Ag4SnSb (P4/mmm), +0.5% biaxial strain in the (110) plane by HSE06 (remark: doubtful: the k-mesh, or the interpolation on it, may be too coarse) => E_strain -0.086 meV/atom, mean in-plane stress (negative in compression) -0.016 GPa
CaO (calcium oxide), +5.4% shear strain between [110] and [001] by LDA => E_strain 9.839 meV/atom, τ_shear 4.414 GPa
Cs4TlCl5 (I4), +1.2% uniaxial strain along [100] by LDA => E_strain 0.405 meV/atom, uniaxial stress (+ tensile, − compressive) 0.303 GPa
trigonal barium disilicide, -0.75% biaxial strain in the (0001) plane by PET-OMAD-S (machine-learned potential) => E_strain 0.955 meV/atom, mean in-plane stress (negative in compression) -0.827 GPa
Ti3InN (Pm-3m), +2% biaxial strain in the (001) plane, other dimensions held by LDA => E_strain 12.03 meV/atom, mean in-plane stress (negative in compression) 6.695 GPa
4H-tin disulfide, +3.38% shear strain between [1-100] and [0001] by SCAN+rVV10 => E_strain 0.921 meV/atom, τ_shear 0.315 GPa
Ga3NAs2 (I-4m2), +1% biaxial strain in the (001) plane by PET-OMat-S (machine-learned potential) => E_strain 1.646 meV/atom, mean in-plane stress (negative in compression) 1.370 GPa
PbCd3S4 (Cm), +1% biaxial strain in the (100) plane by MACE-MPA-0 (machine-learned potential) => E_strain 0.998 meV/atom, mean in-plane stress (negative in compression) 0.572 GPa
ordered Cd0.5Zn0.5In2O4 (R3m), +0.8% biaxial strain in the (0001) plane by MACE-MPA-0 (machine-learned potential) => E_strain 1.278 meV/atom, mean in-plane stress (negative in compression) 1.834 GPa
LaOsSi3 (I4mm), -3% biaxial strain in the (001) plane by PET-OMat-S (machine-learned potential) => E_strain 22.73 meV/atom, mean in-plane stress (negative in compression) -6.845 GPa
InBPSb (R3m), -1.5% uniaxial strain along [0001], other dimensions held by vdW-DF3-opt1 => E_strain 2.889 meV/atom, uniaxial stress (+ tensile, − compressive) -2.775 GPa
AgCuAl2O4 (P-6m2), -0.5% biaxial strain in the (0001) plane by PBEsol => E_strain 0.818 meV/atom, mean in-plane stress (negative in compression) -1.830 GPa
Ti2Ag (I4/mmm), -1% uniaxial strain along [100] by EAM (force field) => E_strain 0.573 meV/atom, uniaxial stress (+ tensile, − compressive) -1.058 GPa
B3 beryllium telluride, +2.25% shear strain between [110] and [001] by SCAN => E_strain 1.856 meV/atom, τ_shear 1.187 GPa
ordered Mg0.4Cd0.4Hg0.2Te (R3m), -3.6% biaxial strain in the (0001) plane by PET-OMat-S (machine-learned potential) => E_strain 19.14 meV/atom, mean in-plane stress (negative in compression) -2.446 GPa
Ga2Te3 (gallium(III) telluride) (I4_1md), -1.5% biaxial strain in the (001) plane by PET-MAD-S 1.6 (machine-learned potential) => E_strain 3.068 meV/atom, mean in-plane stress (negative in compression) -0.954 GPa
ZnAl2Se4 (P-42m), -0.75% uniaxial strain along [110] by PBEsol+U => E_strain 0.354 meV/atom, uniaxial stress (+ tensile, − compressive) -0.648 GPa
AlGaSnI6 (R3), +1% uniaxial strain along [1-100], other dimensions held by r2SCAN+D3(BJ) => E_strain 0.273 meV/atom, uniaxial stress (+ tensile, − compressive) 0.209 GPa
AgAlO2 (silver aluminate) (P6_3/mmc), -1.5% biaxial strain in the (11-20) plane by GAM => E_strain 6.216 meV/atom, mean in-plane stress (negative in compression) -5.510 GPa
NaLiSrSiO4 (I-4), -2% biaxial strain in the (001) plane by vdW-DF2 => E_strain 4.292 meV/atom, mean in-plane stress (negative in compression) -2.596 GPa
TaP (tantalum phosphide) (I4_1md), -3.6% uniaxial strain along [001] by vdW-DF2 => E_strain 13.47 meV/atom, uniaxial stress (+ tensile, − compressive) -7.163 GPa
Al2AsSb (P3m1), -0.5% biaxial strain in the (0001) plane by MACE-MPA-0 (machine-learned potential) => E_strain 0.468 meV/atom, mean in-plane stress (negative in compression) -0.580 GPa
antiperovskite Sr3PbO, +1% biaxial strain in the (110) plane by r2SCAN+rVV10 => E_strain 1.871 meV/atom, mean in-plane stress (negative in compression) 1.099 GPa
zinc aluminate spinel, -2.25% uniaxial strain along [111] by rigid-ion Morse (force field) => E_strain 4.772 meV/atom, uniaxial stress (+ tensile, − compressive) -7.176 GPa
In2Al5As4Bi3 (R3m), +1.6% uniaxial strain along [1-100] by r2SCAN => E_strain 1.711 meV/atom, uniaxial stress (+ tensile, − compressive) 1.219 GPa
ordered In0.5Al0.5P0.5As0.5 (Pmm2), +1% biaxial strain in the (001) plane by rSCAN => E_strain 1.502 meV/atom, mean in-plane stress (negative in compression) 1.025 GPa
AlN (P42/mnm), +3% uniaxial strain along [110], other dimensions held by MEAM (force field) (remark: doubtful: it relaxed to a cell whose proportions differ from the given one's by over 8%) => E_strain 8.330 meV/atom, uniaxial stress (+ tensile, − compressive) 8.004 GPa
Ga2AlPSb2 (P3m1), +1% biaxial strain in the (10-10) plane by HISS => E_strain 2.316 meV/atom, mean in-plane stress (negative in compression) 1.423 GPa
Pb3Sn3SeS5 (Cm), -1.5% biaxial strain in the (100) plane by r2SCAN => E_strain 2.138 meV/atom, mean in-plane stress (negative in compression) -0.865 GPa
Tl2BaSn2Te4 (C2/m), +3% uniaxial strain along [010] by PBEsol => E_strain 3.540 meV/atom, uniaxial stress (+ tensile, − compressive) 1.075 GPa
Al2BP3 (I-4m2), +6.75% shear strain between [110] and [001] by PBEsol => E_strain 16.78 meV/atom, τ_shear 4.636 GPa
KLuSe2 (P-3m1), -1% biaxial strain in the (10-10) plane by PET-MAD-S 1.6 (machine-learned potential) => E_strain 1.419 meV/atom, mean in-plane stress (negative in compression) -0.855 GPa